Computed values

formula	space group	system	functional	remark	result
cubic CeTaC2	#227	-	r²SCAN	-	formation energy -0.50 eV/atom
GeSi region 1.05 µm thick with a doping level of 1 × 10¹⁵ cm⁻³	-	-	PBE phonon scattering with HSE06-matched bands in an energy-diffusion equation	-	electrons' drift velocity at breakdown 0.795 10⁷ cm/s
double perovskite Ca2ScNbO6	-	-	DD-r2SCANH with spin-orbit coupling	-	excess of the least direct gap over the band gap by DD-r2SCANH 0.00 eV
SrZn2As2	P-3m1	-	r²SCAN	-	formation energy -0.81 eV/atom
triclinic RuSb2Te	#2	(100) slab	r2SCAN+rVV10	may be polar	surface energy 1.15 J/m2
Cu on Cu(100) at +2% strain, at 635 K and 100 ML/s	-	-	GGA-PBE	-	terrace barrier 0.589 eV; descent barrier 0.601 eV
monoclinic ordered BaNiGa1.5Al0.5	#8	(201) slab, no spin	r²SCAN	-	surface energy 0.89 J/m2
B19 MoIr	#51	(001) slab	GGA-PBE	-	surface energy 2.43 J/m2
monoclinic Cd(BF4)I	#5	(001) slab, atoms: as cut, against: CdTe	band alignment (HSE06, as a correction to r2SCAN+rVV10)	-	barrier for electrons from CdTe by HSE06 0.31 eV; barrier for holes from CdTe by HSE06 2.05 eV; limiting barrier from CdTe by HSE06 0.31 eV
B2 TaRu	-	-	GGA-PBE	-	formation energy -0.27 eV/atom
Cd-MOF-74 with Zn substituted at 3 of the six metal sites and H on the linker rings	-	-	the DFT code (rVV10)	-	binding of PH3 71.6 kJ/mol; binding of CO2 41.5 kJ/mol; largest sphere that fits 12.1 Å; largest sphere that passes 11 Å
hexagonal YInF6	#174	-	r2SCAN+rVV10	-	density 5.32 g/cm³; cohesive energy 5.19 eV/atom
1:1:1 Cl/N/NC-terminated Ge(111) surface	-	-	GGA-PBEsol	counted from the hydrogen-terminated face	added surface stress 3.46 N/m
Zn-doped (10^15 cm⁻³) CuI alloyed with 20% CuBr and grown at 200 °C with an anion share of 0.92	-	-	HSE (33% exact exchange) defect energies in mass action	an upper limit	log10 of the compensating charge per cm³ 12
triclinic Zr3Sn8O22	#2	-	HSE06	-	calculated least direct gap 4.18 eV
rhombohedral KB3Cl3	#148	-	r²SCAN	-	hole self-trapping energy 1.04 eV; depth of the self-trapped hole's level 1.90 eV